Pt2 Si1 Yb1 (Pnma, no. 62) by r2SCAN → unscreened Drude plasma energy 1.79 eV, lowest of the three principal unscreened plasma energies 1.33 eV, solar absorptance of an opaque sample 46 %, visible light transmittance of a 10 nm film 26 %, mean interband ε″ (800–2500 nm) 34
Bi1 C2 In1 Nb4 (P-6m2, no. 187) by r2SCAN → unscreened Drude plasma energy 4.25 eV, lowest of the three principal unscreened plasma energies 2.53 eV, lowest plasmon energy 17.65 eV, localized surface plasmon resonance quality factor −ε_1/ε_2 at 633 nm 0.05, solar absorptance of an opaque sample 42 %, visible light transmittance of a 10 nm film 23 %
Ag1 Pd2 Zn3 (P4/mmm, no. 123) by r2SCAN → unscreened Drude plasma energy 7.44 eV, lowest of the three principal unscreened plasma energies 6.99 eV, localized surface plasmon resonance quality factor −ε_1/ε_2 at 633 nm 2.2, solar absorptance of an opaque sample 23 %, visible light transmittance of a 10 nm film 50 %, width of the energy range where the principal components of Re ε differ in sign 0.00 eV
Al9 Ni3 Y2 (Cmcm, no. 63) by r2SCAN → unscreened Drude plasma energy 2.13 eV, lowest of the three principal unscreened plasma energies 1.87 eV, lowest plasmon energy 16.17 eV, solar absorptance of an opaque sample 44 %, visible light transmittance of a 10 nm film 14 %, width of the energy range where the principal components of Re ε differ in sign 0.00 eV
Fe1 Ge2 O9 Sr3 (P-3m1, no. 164) by r²SCAN+U → unscreened Drude plasma energy 1.50 eV, lowest of the three principal unscreened plasma energies 0.96 eV, lowest plasmon energy 1.48 eV, spectral width of the transmission window above the plasmon 0.00 eV, solar absorptance of an opaque sample 79 %, visible light transmittance of a 10 nm film 89 %
Ni2 Pd1 Rh1 (Pmmm, no. 47) by r2SCAN → unscreened Drude plasma energy 6.39 eV, lowest of the three principal unscreened plasma energies 5.89 eV, localized surface plasmon resonance quality factor −ε_1/ε_2 at 633 nm 0.84, solar absorptance of an opaque sample 25 %, visible light transmittance of a 10 nm film 18 %, width of the energy range where the principal components of Re ε differ in sign 0.00 eV
C2 Mo1 Sc1 (R-3m, no. 166) by r2SCAN → unscreened Drude plasma energy 4.67 eV, lowest of the three principal unscreened plasma energies 4.37 eV, lowest plasmon energy 22.43 eV, solar absorptance of an opaque sample 51 %, visible light transmittance of a 10 nm film 25 %, width of the energy range where the principal components of Re ε differ in sign 0.00 eV
Mg4 Pd1 Sb1 (C2/c, no. 15) by r2SCAN → unscreened Drude plasma energy 3.37 eV, lowest of the three principal unscreened plasma energies 2.91 eV, lowest plasmon energy 11.71 eV, localized surface plasmon resonance quality factor −ε_1/ε_2 at 633 nm 0.16, solar absorptance of an opaque sample 40 %, visible light transmittance of a 10 nm film 20 %
Nb1 Ta2 (P-3m1, no. 164) by r2SCAN → unscreened Drude plasma energy 6.87 eV, lowest plasmon energy 21.79 eV, localized surface plasmon resonance quality factor −ε_1/ε_2 at 633 nm 0.41, solar absorptance of an opaque sample 32 %, visible light transmittance of a 10 nm film 36 %, width of the energy range where the principal components of Re ε differ in sign 0.00 eV
Ir1 Rh2 Zr1 (P4/mmm, no. 123) by r2SCAN → unscreened Drude plasma energy 6.24 eV, lowest of the three principal unscreened plasma energies 6.04 eV, lowest plasmon energy 9.94 eV, localized surface plasmon resonance quality factor −ε_1/ε_2 at 633 nm 0.22, solar absorptance of an opaque sample 37 %, visible light transmittance of a 10 nm film 25 %
CaSc3Pt4 (P4/mmm) by r2SCAN → unscreened Drude plasma energy 6.61 eV, lowest plasmon energy 11.31 eV, localized surface plasmon resonance quality factor −ε_1/ε_2 at 633 nm 0.84, solar absorptance of an opaque sample 33 %, visible light transmittance of a 10 nm film 47 %, width of the energy range where the principal components of Re ε differ in sign 0.00 eV
Ag5 Ba6 Zn1 (Cmmm, no. 65) by r2SCAN → unscreened Drude plasma energy 3.65 eV, lowest of the three principal unscreened plasma energies 3.50 eV, lowest plasmon energy 6.64 eV, solar absorptance of an opaque sample 48 %, visible light transmittance of a 10 nm film 46 %, width of the energy range where the principal components of Re ε differ in sign 0.00 eV
Ag2 Mg2 Y1 (P-3m1, no. 164) by r2SCAN → unscreened Drude plasma energy 4.88 eV, lowest of the three principal unscreened plasma energies 4.27 eV, lowest plasmon energy 10.00 eV, localized surface plasmon resonance quality factor −ε_1/ε_2 at 633 nm 0.32, solar absorptance of an opaque sample 40 %, visible light transmittance of a 10 nm film 32 %
Hf1 Ir1 Ni4 (F-43m, no. 216) by r2SCAN → unscreened Drude plasma energy 2.98 eV, lowest plasmon energy 17.40 eV, localized surface plasmon resonance quality factor −ε_1/ε_2 at 633 nm 0.17, solar absorptance of an opaque sample 36 %, visible light transmittance of a 10 nm film 18 %, mean interband ε″ (800–2500 nm) 68
Au4 Bi3 Pd2 (C2/m, no. 12) by r2SCAN → unscreened Drude plasma energy 5.51 eV, lowest of the three principal unscreened plasma energies 5.23 eV, lowest plasmon energy 10.04 eV, localized surface plasmon resonance quality factor −ε_1/ε_2 at 633 nm 0.09, solar absorptance of an opaque sample 33 %, visible light transmittance of a 10 nm film 19 %
Mo4 Si1 Zr9 (P6_3/mmc, no. 194) by r2SCAN → unscreened Drude plasma energy 1.86 eV, lowest of the three principal unscreened plasma energies 1.45 eV, lowest plasmon energy 17.55 eV, localized surface plasmon resonance quality factor −ε_1/ε_2 at 633 nm 0.01, solar absorptance of an opaque sample 39 %, visible light transmittance of a 10 nm film 16 %